First-principles data

We ran G0W0 with spin-orbit coupling on arsenic(III) telluride in P2_1/c, No. 14 and found that its calculated band gap is 1.24 eV. Measurements on it find a band gap of 1.0 eV.
When NbAsS5 in C2, No. 5 is calculated with r2SCAN+rVV10, the energy of formation is -0.55 eV per atom.